DFT results

compound; case; functional; remark; ²⁹Si A-tensor principal component of least magnitude [MHz]; median-magnitude eigenvalue of A(²⁹Si) [MHz]; silicon-29 hyperfine interaction along the principal axis of strongest coupling [MHz]
α-quartz O2Si; Sn_Si–Va_O, charge +1, spin 1/2, about C1 symmetry, nucleus: Si with 4 O at 1.60 to 1.62 Å, 3.31 Å from the atom with the most spin; HSE06; "this charge is never the stable one; the isotropic part lacks core polarization"; -20.8; -20.9; -27.1